Computed values

ScPSe4 (space group C2/m) | r2SCAN+rVV10 | calculated electronic band gap of a single layer: 1.19 eV
BaCrN3 (space group P2_1/m), (001) surface plane, terminated by N over N and Ba | r²SCAN | sphere-integrated magnetisation of the outermost chromium atoms: 0.97 μ_B